Simulation summary

When the step along [010] on the (100) surface of Pt in Fm-3m (unreconstructed, one layer high, from the vicinal (401) surface with terraces 7.8 Å wide) is calculated with RPBE on rescaled PBEsol geometries (remark: such dipoles came out smaller than the few measured ones), the step dipole per period along the edge (positive values lower the work function) is 0.163 D.